DFT results

At the r²SCAN's harmonic phonons, and in part a learned potential's expansion of a structure that it relaxed and DFT didn't level, chalcopyrite AgAlTe2 shows a zero-point shift of the gap, with r2SCAN's phonons of -58 meV, a shift of the gap at 300 K from the static crystal's, with r2SCAN's phonons of -119 meV and a change of the gap with temperature near 300 K, with r2SCAN's phonons of -0.308 meV/K.